Computed values

- zinc blende gallium nitride (space group F-43m): PBEsol total (electronic + ionic) dielectric constant 10.5 [lab value: static permittivity = 9.4 (zincblende, 300 K)]
- AlSiSb (space group P3m1): r2SCAN electron effective mass 0.14 mₑ
- NbIn (space group R-3m): r2SCAN+SOC density of states within about 0.4 eV of the Fermi energy 0.669 states/eV per atom
- Ti4GeBCP (space group P3m1), 1 + 1 superlattice: LAK calculated band gap 0.00 eV
- Ba2ZrNbO6 (space group Pmma), 2 + 2 superlattice: MACE-MPA-0 (machine-learned potential) cell volume per atom 14.9 Å^3/atom
- boron monoselenide, atomically thin sheet: LDA ionisation energy 5.79 eV
- Ca2In2S5, atomically thin sheet, two layers, turned 180°, S over S: HSE06+D3 length of lattice vector a 4.008 Å, ⟨d_NN⟩ 2.543 Å, thickness excluding van der Waals radii 30.13 Å, center-to-center interlayer distance 16.99 Å
- ordered Ga0.5Al0.5Se0.5S0.5, atomically thin sheet, two layers, parallel, Se over S: rVV10 interlayer binding energy of the bilayer 0.205 J/m2
- Hf4ZrTiN2 (space group Cmmm), 1 + 1 superlattice: PET-OMAD-S (machine-learned potential) Hill-averaged shear modulus G_H 38.29 GPa, VRH-averaged elastic modulus E 104.7 GPa, isotropic Poisson ratio (VRH) 0.367, v_L (polycrystal) 4.075 km/s, polycrystalline shear wave velocity 1.866 km/s, Debye temperature Θ_D from the average sound velocity 245.3 K
- ordered TiCoSi0.5Ge0.5 (space group Pmc21), 4 + 4 superlattice: PET-OMat-S (machine-learned potential) bulk modulus B_0 166 GPa
- ZrNbMo2Ge2 (space group Pmn21): r2SCAN+D3(BJ)-ATM E_f -0.50 eV/atom
- In8BiSb (space group P-3m1), 2 + 2 superlattice: PBEsol (remark: doubtful: differences from other cells or methods may come from unequal k-meshes, smearings or other settings) cell volume per atom 26.5 Å^3/atom
- IrSnS (space group P21/c): r2SCAN hole effective mass (harmonic mean over directions) 0.395 mₑ
- ordered SrSbO2Br0.5Cl0.5 (space group P-1), 2 + 2 superlattice: r2SCAN cell volume per atom 22.0 Å^3/atom
- MgIrRuCoC (space group Pmmm), 3 + 3 superlattice: MACE-MPA-0 (machine-learned potential) E_f -0.06 eV/atom
- Ga4P2AsSb (space group I-4): PBEsol hole effective mass (harmonic mean over directions) 0.143 mₑ
- MgAgHf2Zr2Pd2 (space group P4mm), 1 + 1 superlattice: HSE06 (remark: doubtful: it includes the strain energy of another functional's geometry) E_f -0.47 eV/atom
- La2Rh4Si4ON (space group P4/nmm), 2 + 2 superlattice: PBEsol cell volume per atom 15.7 Å^3/atom
- AgSbSe (space group Pnma): PET-OMat-S (machine-learned potential) E_f -0.11 eV/atom
- YScTa2Ir4Sb4 (space group Pm), 1 + 1 superlattice: PBE0 calculated band gap 2.10 eV
- Pd2AgGa (space group P4/mmm): HSE06 calculated band gap 0.00 eV
- TiIr2Cu (space group P4/mmm): r2SCAN (remark: doubtful: the average over energy may be far from the value at the Fermi level itself, and can even change the other way) density of states within about 0.4 eV of the Fermi energy 0.706 states/eV per atom
- LaAuIn3 (space group I4mm): r2SCAN length of lattice vector a 4.585 Å, c lattice constant 12.12 Å, mass density 8.869 g cm⁻³, ⟨d_NN⟩ 2.861 Å, average distance from Au to its 5 nearest neighbors 2.748 Å
- ordered Sc0.5In0.25Al0.25N (space group Pm): PET-OMAD-S+D3(BJ) (machine-learned potential) Hill-averaged shear modulus G_H 43.66 GPa, VRH-averaged elastic modulus E 118.8 GPa, isotropic Poisson ratio (VRH) 0.361, v_L (polycrystal) 6.625 km/s, polycrystalline shear wave velocity 3.092 km/s, Debye temperature Θ_D from the average sound velocity 439.9 K